First-principles data

Ti2FePt9 in P4/mmm
functional: EAM (force field)
remark: not the ground state
bulk modulus K: 239 GPa

V3GaC in Pm-3m
functional: PBEsol+DMFT
maximum long-time d-shell magnetic moment in the paramagnetic phase: 0.508 Bohr magnetons
largest unscreened (instantaneous) d-shell local moment: 1.900 Bohr magnetons
m*/m_band: 1.496